interface between VAu₂ and ZnS(001) by r²SCAN → specific interface energy γi 0.77 J/m^2
TaRu on AlP(001) by r²SCAN → specific interface energy γi 0.71 J/m^2
TiC on GaN(000-1) by r²SCAN → specific interface energy γi -0.26 J/m^2
interface between TiCr₂ and β-Ga₂O₃(001) by r²SCAN → specific interface energy γi -1.56 J/m^2
interface between TiSi and Si(111), with Sr segregated at the interface by r²SCAN → specific interface energy γi 1.22 J/m^2
Sc3Si5 on Si(111), with segregated P by r²SCAN → specific interface energy γi 0.41 J/m^2
interface between Ti₂Ga₃ and ZnTe(001) by r²SCAN → specific interface energy γi 0.92 J/m^2
CaMg2 on β-Ga2O3(001) by r²SCAN → specific interface energy γi -3.67 J/m^2